Calculated properties

r2SCAN run on O at the coincidence interface of W(001) with TiN(001), one solute atom per 0.80 nm², matched at 8:9 surface cells, rotated by 45°, TiN strained by -0.2% and -0.2% (remark: not checked against measurements; an idealized interface, with no sites tried inside the TiN) finished: free-surface segregation energy from an interstitial site in bulk W (negative if bound) (solute on the W fracture surface) = -5.40 eV
r2SCAN run on N segregated at the Σ5 (210)[001] symmetric tilt grain boundary in bcc W, one solute atom per 0.90 nm² (remark: not checked against measurements) finished: free-surface segregation energy from an interstitial site in bulk W (negative if bound) (solute at its most stable site on either fracture surface) = -4.13 eV